Computed values

Crystal, System, Functional, Remark, Result
palladium at the coincidence-lattice interface between Cu(111) and the Al-terminated (0001) face of wurtzite-structure AlN, "areal solute density 1/0.72 nm⁻², commensurate 13:9 surface cells, θ = 13.9°, ε(AlN) = -2.2%, -2.2%", RPBE, "not checked against measurements; an idealized interface, with no sites tried inside the AlN", "segregation energy at the most stable site, relative to a substitutional site in bulk Cu (negative = favorable segregation) -0.37 eV"
Zr at the Cu(111)/Ta-terminated rock-salt TaN(111) coincidence interface, "solute substitution for Cu at a distance of 1.1 Å from the interface plane, one solute per 0.72 nm², 13:9 surface-cell coincidence, 13.9° rotation, strain on TaN -2.3% and -2.3%", r²SCAN, "not checked against measurements; an idealized interface, with no sites tried inside the TaN; the partner has distorted", "solute binding energy relative to a substitutional site in bulk Cu, negative if bound -0.33 eV"
Ni at the Cu(111)/α-quartz SiO₂(0001) coincidence interface with O-terminated SiO₂, "solute on the most compressed Cu site, one per 0.66 nm², 4:1 cell match, 0° rotation, SiO₂ strain 2.8% and 2.8%", r²SCAN, "not checked against measurements; an idealized interface, with no sites tried inside the SiO2", "solute binding energy relative to a substitutional site in bulk Cu, negative if bound -0.03 eV"
interfacial Zn in a coherent heterostructure of Cu(111) and two h-BN layers, "most stable interstitial site that displaces no host atom, one solute atom per 0.66 nm², matched at 1:1 surface cells, rotated by 0°, BN strained by 0.7% and 0.7%", r²SCAN+rVV10, "not checked against measurements; an idealized interface, with no sites tried inside the BN", "solute binding energy relative to a substitutional site in bulk Cu, negative if bound 1.47 eV"
"F-segregated Cu(111)/3C-SiC(-1-1-1) coincidence interface, C-terminated", "areal solute density 1/0.72 nm⁻², commensurate 13:9 surface cells, θ = 13.9°, ε(SiC) = -1.4%, -1.4%", RPBE, "not checked against measurements; an idealized interface, with no sites tried inside the SiC", "segregation energy at the most stable site, relative to a substitutional site in bulk Cu (negative = favorable segregation) -0.54 eV"
P solute atom at the [1-10]-axis Σ11 symmetric tilt CSL boundary on the (332) plane of fcc Cu, Γ = 1/1.20 atoms/nm², RPBE, the same calculation in r2SCAN missed its lab check, "segregation energy at the most stable site, relative to a substitutional site in bulk Cu (negative = favorable segregation) -0.51 eV"
Fe at the Cu(111)/TiN(111) coincidence interface with Ti-terminated TiN, "solute substitution for Cu at a distance of 1.1 Å from the interface plane, one solute per 0.66 nm², 4:3 surface-cell coincidence, 30° rotation, strain on TiN -2.4% and -2.4%", r²SCAN, "not checked against measurements; an idealized interface, with no sites tried inside the TiN", "solute binding energy relative to a substitutional site in bulk Cu, negative if bound -0.22 eV"
Nb segregated to the coincidence interface between Cu(111) and Ru(0001), "0.72 nm² of interface per solute atom, supercell with 13:12 surface cells, rotation angle 16.1°, in-plane strains in Ru of -2.7% and -2.7%", r²SCAN, "not checked against measurements; an idealized interface, with no sites tried inside the Ru", "segregation energy at the most stable site, relative to a substitutional site in bulk Cu (negative = favorable segregation) -1.38 eV"
Mn at the coincidence interface of Cu(111) with O-terminated α-Al2O3(0001), "one solute atom per 0.72 nm², matched at 13:4 surface cells, rotated by 13.9°, Al2O3 strained by -4.2% and -4.2%", GGA-PBEsol, "not checked against measurements; an idealized interface, with no sites tried inside the Al2O3; a lower, rearranged form isn't counted", "segregation energy at the most stable site, relative to a substitutional site in bulk Cu (negative = favorable segregation) -2.32 eV"
Cl at the coincidence interface of Cu(111) with two sheets of 2H-MoS2, "substituting on the most open Cu site, one solute atom per 1.04 nm², matched at 19:12 surface cells, rotated by 6.6°, MoS2 strained by -0.2% and -0.2%", r²SCAN+rVV10, "not checked against measurements; an idealized interface, with no sites tried inside the MoS2", "solute binding energy relative to a substitutional site in bulk Cu, negative if bound -1.42 eV"
V at the coincidence interface of Cu(111) with bcc Ta(110), "one solute atom per 0.78 nm², matched at 14:10 surface cells, rotated by 10.2°, Ta strained by 3.1% and -2.7%", RPBE, "not checked against measurements; an idealized interface, with no sites tried inside the Ta", "segregation energy at the most stable site, relative to a substitutional site in bulk Cu (negative = favorable segregation) -0.48 eV"
Ni at the coincidence interface of Cu(111) with two sheets of graphene, "one solute atom per 0.66 nm², matched at 12:13 surface cells, rotated by 16.1°, graphene strained by -1.5% and -1.5%", RPBE+D4, "not checked against measurements; an idealized interface, with no sites tried inside the graphene", "segregation energy at the most stable site, relative to a substitutional site in bulk Cu (negative = favorable segregation) 0.03 eV"
Cl at the coincidence interface of Cu(111) with β-Si3N4(0001), "most stable interstitial site that displaces no host atom, one solute atom per 0.50 nm², matched at 9:1 surface cells, rotated by 0°, Si3N4 strained by -0.3% and -0.3%", r²SCAN, "not checked against measurements; an idealized interface, with no sites tried inside the Si3N4", "solute binding energy relative to a substitutional site in bulk Cu, negative if bound -0.55 eV"